With PET-MAD-S 1.6 (machine-learned potential), we obtain for ordered In0.5Ga0.5N (space group P3m1) a volume per atom of 13.4 A^3/atom.
Calculations on Co1 Ge1 Ni1 Si1 (space group P2_1) (+3.6% uniaxial strain along [010], other dimensions held) with PET-OMAD-S (machine-learned potential) yield a strain energy per atom of 10.81 meV per atom and a uniaxial stress (tension positive) of 7.803 GPa.
Calculations on O4 Sc1 Ta1 (space group P-4m2) with DFT (PBE) yield a hole eff. mass (directional harmonic avg.) of 1.305 m0.
With MACE-MPA-0 (machine-learned potential), we obtain for ordered TiGa0.5Al0.5 (space group P4/mmm) (+2.25% biaxial strain in the (001) plane, other dimensions held) (remark: without LO-TO splitting) a maximum zone-center phonon frequency (no LO-TO splitting) of 263 1/cm.
Calculations on Mo4S5Se3 (space group P3m1) (-1% biaxial strain in the (0001) plane) with HSE06@PBE yield a computed bandgap energy of 1.12 eV.
With revPBE, we obtain for ordered SrHf0.5Zr0.5O3 (space group Fm-3m) a computed bandgap energy of 3.63 eV.
With EAM (force field), we obtain for Co1 Fe1 Ni1 Pd1 (space group Pmmm) (remark: without LO-TO splitting) a maximum zone-center phonon frequency (no LO-TO splitting) of 268 1/cm.
Calculations on Li2 Nb2 O7 Sr1 (space group Cmcm) (+1.5% biaxial strain in the (001) plane, other dimensions held) with HSE06@PBE yield a computed minimum direct energy gap of 3.669 eV.